First-principles data

crystal  symmetry  case  method  remark  energy of substitution [eV]
stannite Cu2HgSnSe4  -  Mo_Cu, 1/8 substitution  TM  doubtful: it includes the strain energy of another functional's geometry  2.25
Sc5C  R-3m  B substituting for C, 1 in 4  MACE-MPA-0 (machine-learned potential)  -  1.47
Pt3In2  P6_3/mmc  Sn_In (site 1 of 3), 1/16 substitution  MS1  doubtful: it includes the strain energy of another functional's geometry  -0.06
Sr3MgV2O9  P-3m1  Si_V, 1/6 substitution  MS0  doubtful: it includes the strain energy of another functional's geometry  1.80
CaRh6Ge3Sb  P-6m2  Si_Ge, 1/9 substitution  BEEF-vdW  doubtful: it includes the strain energy of another functional's geometry  -0.48
cesium chromium triiodide  Pbcn  Te_I (site 1 of 2), 1/24 substitution  r2SCAN  doubtful: it includes the strain energy of another functional's geometry  0.98
Sr2Cu3O5  Cmmm  Ag_Cu (site 1 of 2), 1/12 substitution  PBEsol  -  1.03
HfCoIn5  P4/mmm  Al_In (12-fold site), 1/20 substitution  LDA  doubtful: it includes the strain energy of another functional's geometry  -0.18
SrRhPF  P4/nmm  S substituting for P, 1 in 8  r2SCAN  -  -0.04
CsVN2  Fd-3m  Ta substituting for V, 1 in 8  r2SCAN  -  -0.48
2H-ScCuO2  P63/mmc  Si substituting for O, 1 in 16  vdW-DF2  doubtful: it includes the strain energy of another functional's geometry  8.26
molybdenum diphosphide  Cmc2_1  Zr_Mo, 1/12 substitution  TM  doubtful: it includes the strain energy of another functional's geometry  -0.27
ZrTi4Co  P4/mmm  W_Zr, 1/4 substitution  LDA  doubtful: it includes the strain energy of another functional's geometry  0.66
Pb2SeS  P4/mmm  Cl_Se, +0.75% biaxial strain in the (001) plane, 1/8 doping  PBEsol  -  -0.28
Ru2ZnAl3  P4/mmm  Li_Zn, 1/4 substitution  rMS-RPBEl  doubtful: it includes the strain energy of another functional's geometry  0.07
Mg2Sc3Cu  P4/mmm  Pb_Mg, 1/8 substitution  PET-OMAD-S (machine-learned potential)  -  -1.26
FeSi-type ruthenium monosilicide  -  Br_Si, 1/16 substitution  PET-OMAD-S (machine-learned potential)  -  4.11
PtCuZn3  C2/c  Cd substituting for Cu, 1 in 6  r2SCAN  -  0.52
ScCoFeGe2  I-4m2  Ni substituting for Fe, 1 in 5  MACE-MPA-0 (machine-learned potential)  -  -0.51
NbWCo4  P-3m1  Zr_Nb, 1/6 substitution  PBEsol  -  -0.19
Zr6NbMoC8  C2/m  S substituting for C (site 2 of 4), 1 in 24  PET-OMat-S (machine-learned potential)  -  -1.05
Rh2Ni2AsP  P4mm  Co_As, 1/4 substitution  AM05  doubtful: it includes the strain energy of another functional's geometry  2.86
Ba2TiSnO6  Amm2  Sr_Ba, 1/6 substitution  AM05  doubtful: it includes the strain energy of another functional's geometry  0.06
YScInN3  C2  Pb_In (site 1 of 2), 1/6 substitution  LDA  doubtful: it includes the strain energy of another functional's geometry  2.10